Within HSE06, W on In's site next to Zn on Ga's site in InGaZnO4 [P2/m] (Ga and Zn ordered in rows, charge +1, spin 1/2, on the In site with 6 O at a mean 2.19 Å, about C1 symmetry, nucleus: O with 1 W at 1.99 Å, 1 Zn at 2.07 Å and 2 In at 2.23 Å, 1.99 Å from the atom with the most spin) is found to have a ¹⁷O A-tensor eigenvalue of smallest magnitude of 3.87 MHz, a ¹⁷O principal hyperfine coupling constant (middle by magnitude) of 4.27 MHz, a ¹⁷O principal hyperfine coupling constant (largest in magnitude) of -14.1 MHz and a core-polarisation term of the isotropic ¹⁷O HFCC of 2.75 MHz.
Vanadium at the zirconium position in baddeleyite (zirconium(IV) oxide) (M_tot = 2 μ_B at q = -1, M_tot = 3 μ_B at q = -2) was studied in HISS (remark: the host also self-traps holes; such values missed their lab check), where its spectral width of the emission at T = 0 K (h⁺ capture, initial q = -2) equals 0.57 eV.
Within ωB97M-V//r²SCAN+rVV10, the etch step (*O)3Si(OH) + HF(g) + NH3(g) → (*O)2SiF(OH) + *OH + NH3(g) (HF breaking the Si-O back bond, with NH3 as the proton's relay) on silanol-terminated alpha-cristobalite SiO2 (101) surface, 4.9 OH nm⁻², all single silanols (surface unit cell of 1.63 nm²) (remark: not checked against measurements) is found to have a ΔE (separated reactants → separated products) of 0.02 eV and an energy of reaction at the most favorable site found, from isolated reactants to desorbed products of -0.46 eV.
A C atom (in C12H29N3Ta; bonded to N and 3 C) of the adsorbed product of the step O-H* + Ta(NtBu)(NEt2)3 → O-Ta(NtBu)(NEt2)2* + HNEt2 on hydroxylated m-HfO2(-111) slab with 2.3 singly coordinated and 2.3 bridge-bonded OH groups per nm² of surface (surface concentration Γ = 0.76 nm⁻²) was studied in HSE06 ΔSCF on r²SCAN+rVV10 geometries (remark: not checked against measurements; the product may have lower forms), where its core-level C 1s binding-energy shift (relative to C bonded to N and 3 C in gaseous Ta(NtBu)(NEt2)3) equals -0.14 eV.
The band of the O-H stretch of OH bonded to three Mo (one mode per cell) at the reacting site before the step OH* → O* + H* (earlier: OH is adsorbed alone) on clean Mo(110) surface (1.1 nm² supercell) was studied in rev-vdW-DF2, where its average length of the stretching bonds equals 0.975 Å.
Within r²SCAN+rVV10//rev-vdW-DF2, the reaction AlH(CH3)2* → AlH(CH3)* + CH3* on Al-terminated θ-CuAl2(001) precovered with 2.2 hfac per nm² (1.83 nm² cell, hfac: hexafluoroacetylacetonate) (remark: the same calculation in rev-vdW-DF2 missed its lab check on clean surfaces' barriers; the layer rearranges into a lower form than its reference; the surface itself rearranges; counts from the reactant's rearranged layer; the search may have missed a lower arrangement of the layer) is found to have a reverse activation barrier from the separately adsorbed products of 0.40 eV.
CO/diamond(100)-2×1 (bare, symmetric dimers) (non-dissociative adsorption, θ = 0.99 nm⁻²) was studied in HSE06-D3//r²SCAN+rVV10 (remark: the same calculation in r2SCAN+rVV10 missed its lab check), where its adsorption energy, defined as E(adsorbate/surface) − E(surface) − E(free adsorbate) equals -1.54 eV.
a single Mn adatom at a square-microfacet (A-type) step on the Re(0001) surface was studied in transition-state theory on RPBE with r²SCAN+rVV10's prefactor (remark: the same calculation in r2SCAN+rVV10 missed its lab check on barriers; functionals disagree on its spin), where its per-path rate constant for hopping along the foot of the step at 25 °C equals 66000 s⁻¹, its per-path rate constant for hopping along the foot of the step at 100 °C equals 2.4e+06 s⁻¹, its per-path rate constant for hopping along the foot of the step at 250 °C equals 1.4e+08 s⁻¹ and its per-path rate constant for hopping along the foot of the step at 400 °C equals 1.3e+09 s⁻¹.
Within DD-RSH-CAM, silver at the boron position in cubic boron monoarsenide is found to have a ZPL of the conduction-band-to-defect transition (initial charge state 0) of 0.91 eV, an E_rel (e⁻ capture at q = 0) of 0.10 eV, an average phonon energy for electron capture in charge state 0 of 69 meV, a lower-bound estimate of the Huang–Rhys parameter S for electron trapping in charge state 0 of 1.5, a classical electron capture barrier ΔEb (initial charge 0) of 1.55 eV and a photoluminescence peak energy for radiative recombination of a conduction-band electron with the defect in charge state 0 of 0.80 eV.
Within HSE06, zinc at a substitutional site neighboring the chromium interstitial in elemental silicon (M_tot = 4 μ_B at q = 0, M_tot = 5 μ_B at q = -1) (remark: such values missed their lab check) is found to have a spectral width of the emission at T = 0 K (e⁻ capture, initial q = 0) of 0.10 eV.
Boron at the gallium position neighboring a vacancy on the arsenic sublattice in gallium monoarsenide (charge 0, spin 1/2, about Cs symmetry, nucleus: Ga with 4 As at 2.45 to 2.47 Å, 3.63 Å from the atom with the most spin, mean of 3 alike) was studied in HSE06 (remark: this charge is never the stable one; the isotropic part lacks core polarization), where its isotropic hyperfine parameter a(⁶⁹Ga) equals 324 MHz and its dipolar hyperfine coupling T(⁶⁹Ga) (A∥ = A_iso + 2T) equals 8.13 MHz.
an isolated Ti adatom on Au(111) under 3% biaxial tensile strain was studied in r²SCAN+rVV10 (remark: this method missed its lab check on metal adatoms; functionals disagree on its spin; one such structure, met by chance), where its atomic adsorption energy with respect to the isolated atom, once incorporated into or reconstructing the surface equals -5.073 eV.
Within PBE0-D3(BJ)//ωB97X-D3(BJ), the gas-phase reaction of the rhodium amidinate complex Rh(Me-amd)(CO)2 with atomic chlorine to form Rh(CH3NC(CH3)NCH2)(CO)2 and HCl (Me-amd: N,N'-dimethylacetamidinate) (remark: the same calculation in ωB97M-V missed its lab check on transition metals' reaction enthalpies) is found to have a 298 K reaction enthalpy of -79.3 kJ/mol.
The reaction N-AlMe2* + H → N-AlMe(CH2)* + H2 (hydrogen abstraction by a radical; following N-H* + AlMe3 → N-AlMe2* + CH4; the grafted Al is bonded to one N and one NH2 of the surface) on (10-10) surface of AlN with one NH2 group on each outermost aluminum atom and one hydrogen atom on each outermost nitrogen atom (0.93 nm² surface cell) was studied in r²SCAN+rVV10 (remark: not checked against measurements), where its intrinsic activation energy (adsorbed state to transition state) equals 0.32 eV.
inward diffusion of H at the Ru(10-10) surface (the most weakly bound atom of an adsorbed layer of 10.1 H atoms/nm² (7 per cell), with the others left on the surface, from its most stable site on the surface to that up to 2.15 Å deep, no tunneling) was studied in RPBE + harmonic transition-state theory on rescaled rev-vdW-DF2 geometries and vibrations (remark: not checked against measurements), where its log10 of the rate coefficient in 1/s at 200 °C equals 2.2, its log10 of the rate coefficient in 1/s at 300 °C equals 4.1 and its log10 of the rate coefficient in 1/s at 400 °C equals 5.4.
Within HSE06, an Al vacancy near the interface of Si3N4 on the polar faces of Al0.25Ga0.75N (1.4 Å into the Al0.25Ga0.75N from interface 2, the N face, (000-1), of Al0.25Ga0.75N against Si3N4, at a site bonded to 4 N) (remark: one site in one model; this method missed its lab check) is found to have a one third of the trace of the 14N hyperfine tensor A, atom with the most spin, charge state +2 of 50.3 MHz.
scandium(III) nitride [Fm-3m] (shear plane (111), shear direction [11-2], remaining stresses zero) was studied in r2SCAN (remark: past the first instability in r2SCAN), where its deformation energy (10.5% strain in shear) equals 64.1 meV atom⁻¹, its deformation energy (14% strain in shear) equals 113.3 meV atom⁻¹, its deformation energy (17.5% strain in shear) equals 174.8 meV atom⁻¹, its deformation energy (21% strain in shear) equals 247.2 meV atom⁻¹, its deformation energy (24.5% strain in shear) equals 328.5 meV atom⁻¹ and its deformation energy (28% strain in shear) equals 418.1 meV atom⁻¹.
V_O near the SiO2/Si(001) interface (5.9 Å into the amorphous SiO2 from interface 1, total charge 0, reaction: Si-Si + a free H atom → Si• + H-Si, or a bridge of H) was studied in r2SCAN (remark: one path at one site in one model; more than one step, with one saddle converged; r2SCAN's zero-point terms may not suit the hybrids; not checked against measurements), where its transition-state energy with respect to the separated neutral site and free H atom equals 0.10 eV.
Within rev-vdW-DF2//r²SCAN+rVV10, the etch step (*N)2TiF2 + HF(g) + H2O(g) → (*N)TiF3 + *NH + H2O(g) (HF breaking the Ti-N back bond, with H2O as the proton's relay; once the site has reacted with 1 HF; Ti in place of the reacting Si atom; the site also has a dative bond to *NH2) on β-Si3N4(0001) with 6.0 NH2 and 6.0 NH per nm² (1.50 nm² cell) (remark: not checked against measurements; other bonds change too) is found to have an energy of reaction at the most favorable site found, from isolated reactants to desorbed products of -1.52 eV.
Within r2SCAN, iron interstitial migration in trimolybdenum silicide [Pm-3n] is found to have a QB(Fe, TS) from Bader charge analysis of -0.80 e, a m_Fe at the TS of 1.13 μ_B, a saddle-point relaxation volume of 18.4 Å^3, a minimum Fe-Si distance at the transition state of 2.05 Å and a minimum Fe-Mo distance at the transition state of 2.11 Å.
Within RPBE//rev-vdW-DF2, the reaction Ti(N(CH3)2)2Cl2* + Si* → Ti(N(CH3)2)2Cl* + SiCl* on Si-terminated C49-TiSi2(021) (axes a < c < b) is found to have an activation energy relative to the separately adsorbed reactants of 0.55 eV.
the ionization equilibrium [Co(C2O4)(H2O)4]⁺ ⇌ H⁺ + [Co(C2O4)(OH)(H2O)3] in aqueous media (ligand, in any protonation state: oxalate) was studied in ωB97M-V/SMD//B3LYP-D4 with 12 explicit outer waters (remark: this method missed its lab check; the method's mean absolute error on like measurements is 1.6 log units), where its pK_a at 25 °C equals 5.3 and its ΔrG⦵(25 °C) equals 30.2 kJ/mol.
Within harmonic transition-state theory on r²SCAN+rVV10//rev-vdW-DF2, the ring-opening step cyclo[C(O)CHCHCHCHCH]* -> CHCHCHCHCHCO* on the Rh(100) surface (remark: the same calculation in rev-vdW-DF2 missed its lab check on barriers) is found to have a log10 of the forward rate coefficient in s⁻¹ at 200 °C of 1.2, a log10 of the forward rate coefficient in s⁻¹ at 300 °C of 3.3, a log10 of the forward rate coefficient in s⁻¹ at 400 °C of 4.8 and a log10 of the reverse rate coefficient in s⁻¹ at 300 °C of 4.5.
Within r2SCAN, an O atom (of a hydroxyl; neighbours Ga at 1.85 Å (which has 4 O), Zn at 1.97 Å (4 O); H at 0.971 Å; 0.97 Å from the defect) at interstitial H (charge +1; as a hydroxyl; nearest metals Ga at 2.4 Å, Zn at 2.6 Å, Ga at 2.7 Å, Zn at 2.9 Å and Ga at 3.1 Å) in a-Ga-Zn-O (cation ratio Ga:Zn = 1:1) (remark: not checked against measurements; a learned potential made the glass; without the cell's charged background, about 0.2 eV higher per unit of positive charge; with the core hole its sign may differ) is found to have an initial-state oxygen 1s core-electron binding energy minus its mean value in the film without defects of 0.84 eV and an initial-state contribution to the O 1s binding energy shift, referenced to the same atom with no defect present of 1.35 eV.